Calculated properties

Within SCAN, tetragonal LaGe2Al2 (space group I4/mmm) (remark: doubtful: it includes the strain energy of another functional's geometry) is found to have a ΔEf of -0.46 eV per atom.
Within LAK, cubic VRhGe (space group F-43m) is found to have a ΔEf of -0.45 eV per atom.